[HISS] Au6NiPd (space group I4/mmm), (100) slab, slab thickness = 6.0 Å (remark: doubtful: it includes the strain energy of another functional's geometry): surface energy = 0.7 J m⁻²
[PBEsol+DMFT] Ruddlesden-Popper Mn2Sr3O7, V_O[0] (site 2 of 3), calculated in a cell of 48 atoms (remark: not the ground state): maximum PM-phase persistent d-shell moment = 3.998 Bohr magnetons, instantaneous d-shell moment (maximum over sites) = 4.113 Bohr magnetons
[GW (G0W0 from PBE)] LiF2H (space group R-3m): calculated lowest direct bandgap = 12.44 eV
[SOGGA] CoRu3NbTi3 (space group Amm2), V_Ru[0] (next to 2 Co, 2 Nb, 4 Ru and 6 Ti), supercell size: 32 atoms, reference: pure elements (remark: doubtful: it includes the strain energy of another functional's geometry): formation enthalpy = 2.5 eV
[rMS-RPBEl] MoW2HfSi8 (space group Fmmm), As_Si (next to 1 Mo, 5 Si and 4 W), substitution level 1/16 (remark: doubtful: it includes the strain energy of another functional's geometry): substitution energy = 0.5 eV
[r²SCAN] Sn4Pt3La2Mg (space group P-4m2), V_Pt[0] (4-fold site), supercell size: 30 atoms, reference: pure elements: formation enthalpy = 2.2 eV
[Stillinger-Weber (force field)] Hg3STe2 (space group I-4m2): C44 = 20.20 GPa, Poisson's ratio (Voigt–Reuss–Hill average) = 0.351, longitudinal wave speed cL in a polycrystal = 2.958 km/s, speed of sound (shear waves, polycrystal) = 1.418 km/s, elastic Debye temperature θD = 151.8 K
[LDA] vanadium(III) chloride (space group P-31m): maximum site-projected spin moment = 1.947 Bohr magnetons